Calculations on an O–vacancy defect pair (O(C)–v(Si)) in 4H-silicon carbide (P6_3mc) (4H polytype, charge 0, spin 1, on the hexagonal site of C and the quasi-cubic site of Si, about Cs symmetry, nucleus: Si with 4 C at 1.84 to 1.90 Å, 1.84 Å from the atom with the most spin, mean of 2 alike) with r²SCAN on HSE06 geometries yield a N↑ − N↓ in the atom's Voronoi cell of 0.013 electrons.

With r²SCAN+rVV10, we obtain for the reaction Ga (second layer) + Si (top layer) → Ga (top layer) + Si (second layer) (direct exchange between the top two layers; the two bonded atoms swap places directly, with no adatom or vacancy to help) on clean Si(001)-2×1, strained by −3.0% in its plane (2.22 nm² cell) (remark: not checked against measurements) an Ea (relative to an intermediate) of 0.99 eV and a reverse activation energy of 1.49 eV.

With DD-r²SCAN, we obtain for a missing Ga atom (v(Ga)) in ZB gallium arsenide (total magnetization (μB): 3 for q = 0, 2 for q = -1) (remark: the spin is unsure; such values missed their lab check) an Eem for electron capture at q = 0 (vertical, if radiative) of 0.84 eV, a vertical photoionisation energy for electron release from charge state -1 of 1.30 eV and a vertical optical ionization energy, hole to the valence band, initial charge state 0 of 0.51 eV.

With r²SCAN, we obtain for a free-standing 1.81 nm thick (110) film of MoSi2 (I4/mmm) (8 atomic layers, 300 K, current along [1-10]) (remark: not checked against measurements) a conductance per unit width in the ballistic limit (Fermi energy shifted by -0.2 eV) of 4.23 G₀/nm, a conductance per unit width in the ballistic limit (Fermi energy shifted by -0.1 eV) of 3.58 G₀/nm, a conductance per unit width in the ballistic limit (Fermi energy shifted by +0.1 eV) of 8.87 G₀/nm and a conductance per unit width in the ballistic limit (Fermi energy shifted by +0.2 eV) of 9.57 G₀/nm.

With scalar-relativistic r²SCAN, we obtain for the isolated neutral Tc–Pt diatomic system (lowest-energy state found, classical scattering from the repulsive branch, Tc incident on Pt at rest, as a function of laboratory energy) (remark: not checked against measurements) a −(1/N)(dE/dx)_n at E = 150 eV of 330 eV Å², a −(1/N)(dE/dx)_n at E = 451 eV of 672 eV Å², a −(1/N)(dE/dx)_n at E = 1502 eV of 1340 eV Å² and a −(1/N)(dE/dx)_n at E = 4506 eV of 2270 eV Å².

Calculations on NiCuSb2 (P-3m1) with r²SCAN + SOC (remark: not checked against measurements) yield a dimensionless electron–phonon coupling λel-ph of 0.299, a λtr along the a axis of 0.309, a transport electron-phonon coupling constant λtr along c of 0.321 and a logarithmic average phonon frequency ω_log of 12.8 meV.

With r²SCAN-D4/SMD//B3LYP-D4, we obtain for HBr-mediated In–Sb bond scission in the InSb model cluster InCl2(H2O)-SbH2 in water (3 extra explicit H2O, [preassociated etchant] = 1 M, via initial coordination of the entering group to the metal) (remark: this method missed its lab check; the change with temperature is unreliable; the metal has fewer neighbors than in many solids, so may react far more easily than its film; the metal may hold too few waters; ωB97M-V's barriers on metals are below measured ones) a log10 of the reaction rate per bond in 1/s from the Eyring equation at 80 °C with the preassociated etchant complex at 1 M of 0.8.

Calculations on an O atom (neighbours Ga at 1.82 Å (which has 4 O), Zn at 1.98 Å (5 O), Zn at 2.03 Å (4 O), In at 2.24 Å (6 O); 2.3 Å from the defect) at an O vacancy (charge +2; the missing O was bonded to 2 Ga and 2 Zn; nearest metals Ga at 2.1 Å, Zn at 2.2 Å, Zn at 2.3 Å, Ga at 2.3 Å and In at 3.4 Å) in amorphous phase of InGaZnO4 (3 K/ps quench) with r²SCAN (remark: such values missed their lab check; a learned potential made the glass; the sign means little, as η is near 1) yield a ¹⁷O QCC (C_Q) of -2.66 MHz and an asymmetry parameter η of the electric field gradient tensor of 0.92.

Calculations on an In atom (neighbours O at 2.03, 2.05, 2.07, 2.19 and 2.52 Å; nearest metal Ga at 3.07 Å; 3.07 Å from the defect) at interstitial H (charge +1; as a hydroxyl; nearest metals Zn at 2.5 Å, In at 2.5 Å, In at 2.6 Å, Ga at 2.7 Å and In at 3.1 Å) in amorphous oxide with a metal composition of In:Ga:Zn = 2:1:1 with r²SCAN (remark: not checked against measurements; a learned potential made the glass; without the cell's charged background, about 0.2 eV higher per unit of positive charge; with the core hole its sign may differ) yield an initial-state In 1s core-level binding energy shift relative to the In average in the defect-free film of 0.46 eV and an In 1s binding energy shift in the initial-state approximation, relative to the same atom without the defect of 0.31 eV.

With r²SCAN, we obtain for Pd2In3 (P-3m1) (remark: not checked against measurements) a dimensionless electron–phonon coupling λel-ph of 0.247, a λtr along the a axis of 0.259, a transport electron-phonon coupling constant λtr along c of 0.245 and a logarithmic average phonon frequency ω_log of 11.3 meV.

With r²SCAN+rVV10, we obtain for a tetragonal P4mm PbZr0.5Ti0.5O3(001) ferroelectric capacitor with Cu(001) electrodes under short-circuit boundary conditions (17 cation planes thick, ending in PbO, ordered alloy, fcc Cu strained to fit the film, single domain) (remark: the same calculation in HSE06 missed its lab check; an interface reacted) an electron barrier height for polarization directed away from the interface of 1.02 eV, an electron barrier height for polarization directed toward the interface of 0.96 eV, a φBp at the interface where P points from the electrode into the film of 1.77 eV and a hole Schottky barrier height with polarization pointing toward the interface of 1.83 eV.

With r²SCAN+rVV10, we obtain for non-defect Zn-O bond near the interface of a-InGaZn4O7 covered by a-Al2O3 (0.1 Å into the amorphous InGaZn4O7 from interface 2, total charge 0, reaction: Zn-O + H2O → Zn-OH + H-O) (remark: one path at one site in one model; the bonds that change differ from those named; an end point may not be fully relaxed; the path dips below its end; not checked against measurements) a reaction energy of 0.48 eV.